Calculated properties

DFT-PBEsol predicts that wurtzite beryllium oxide (at 4 GPa) (remark: without LO-TO splitting) has a highest optical phonon frequency at Γ of 885 cm⁻¹. In experiments on BeO (bromellite, P63mc) at ambient pressure, the highest zone-centre phonon is 1097 cm⁻¹ (Raman).
PET-OMat-S (machine-learned potential) gives Ga7P3N2Sb2 [R3m] (remark: without LO-TO splitting) a highest optical phonon frequency at Γ of 570 cm⁻¹.